DFT results

1. Sc6Fe2Pb (Immm, no. 71): PBEsol density ρ 5.44 g/cc, decomposition energy (negative if stable) -8 meV/atom, total DOS at the Fermi energy 0.87 per eV per atom
2. PdCrO2 (R-3m): r2SCAN density ρ 7.08 g/cc, decomposition energy (negative if stable) -24 meV/atom, E_coh per atom 5.01 eV atom⁻¹, total DOS at the Fermi energy 0.13 per eV per atom